When Co1 Nb2 Ru1 (P4/mmm) is calculated with vdW-DF-cx, the calculated band gap is 0.00 eV.

We ran DFT-PBEsol on Al3 As1 Ga2 P4 (Imm2) and found that its calculated band gap is 1.38 eV.

We ran DFT-PBE on O2 Sn1 Sr1 (Cmc2₁) and found that its calculated band gap is 0.94 eV.

When C2 Ge1 Si4 Sn1 (Pm) is calculated with optB88-vdW, the calculated band gap is 0.00 eV.

We ran HSE06@PBE on Al2 Bi1 O6 Y1 (P-3m1) and found that its calculated band gap is 3.02 eV.

We ran DFT (LDA) on rhombohedral BiFeO₃ and found that its calculated band gap is 0.71 eV.

We ran PBE0@PBE on Ba1 O6 Sr1 Zr2 (P4/mmm) and found that its calculated band gap is 5.81 eV.

When Ca3CdO4 (Cmmm) (-0.5% uniaxial strain along [100]) is calculated with GW (G0W0 from PBEsol), the calculated band gap is 4.19 eV.

We ran HSE06@PBE on O8 Si3 Sn1 (C2) and found that its calculated band gap is 5.29 eV.

When Cl3 K2 Na1 (P-3m1) ((0001) biaxial strain, ε = +1.5%) is calculated with DFT-PBEsol, the calculated band gap is 4.89 eV.

We ran B3LYP on Ge2 Hf1 N4 (Cc) and found that its calculated band gap is 3.04 eV.

We ran DFT-PBEsol on Hf2 In1 K1 Se6 (Amm2) (at 6 GPa) and found that its calculated band gap is 0.00 eV.

We ran DFT-PBE on TaNbCo4 (P-6m2) (+1.2% biaxial strain in the (0001) plane) and found that its calculated band gap is 0.00 eV.

We ran rSCAN on Hg1 S2 Zn1 (P6₃mc) ([1-100] axis strained uniaxially by +2.25%) and found that its calculated band gap is 0.60 eV.

We ran PBE0 on Mo1 S4 Sn1 (P-6m2) and found that its calculated band gap is 1.15 eV.

When C3 Ge1 Mo3 Sn1 (P3m1) (at 20 GPa) is calculated with DFT-r2SCAN, the calculated band gap is 0.00 eV.

We ran DFT-r2SCAN on Ba1 Se1 (P6₃/mmc) (under a pressure of 0.5 GPa, starting symmetry P63/mmc) and found that its calculated band gap is 2.00 eV. In the lab, Ba1 Se1 (Fm-3m) at ambient pressure shows a band gap of 3.7 eV.

We ran mBJ on K2 S1 (Pnma) and found that its calculated band gap is 4.85 eV.

We ran HSE06@PBE on B1 Ga1 In2 N4 (Cm) (at 4 GPa) and found that its calculated band gap is 1.38 eV.

When Li2TaNbO6 (R-3) (+1.6% uniaxial strain along [0001]) is calculated with DFT (LDA), the calculated band gap is 2.87 eV.

We ran HSE03 on Ge2 Mg1 O6 Zn1 (R3) and found that its calculated band gap is 4.28 eV.

We ran DFT-PBE on Al1 As3 Ni4 (P-3m1) (P-3m1-type order, 25% pairs of dissimilar atoms) and found that its calculated band gap is 0.00 eV.

When B1 C1 In1 (P6₃/mmc) is calculated with optB88-vdW, the calculated band gap is 0.00 eV.

When Ge2 Ti1 W1 (Pmm2) ([001] axis strained uniaxially by -2.25%) is calculated with WC, the calculated band gap is 0.00 eV.